First-principles data

compound & system & functional & remark & C_Q(²H) [MHz] & electric field gradient asymmetry parameter \\
\hline
low-density a-InGaZnO4 (ρ = 4.75 g/cm³) & H atom (neighbours Ga at 1.58 Å (which has 3 O), Zn at 1.96 Å (3 O); nearest O at 2.79 and 2.85 Å) at an O vacancy holding one H (charge -1; as H on metal; the missing O was bonded to 1 In, 1 Ga and 1 Zn; nearest metals Zn at 1.6 Å, Ga at 2.0 Å, In at 2.5 Å, Ga at 3.2 Å and Zn at 3.7 Å) & r²SCAN & such values missed their lab check, which had only other elements; a learned potential made the glass; metals trap two of the electrons, and in HSE06 such forms are almost never as stable as charge +1 & 0.084 & 0.08 \\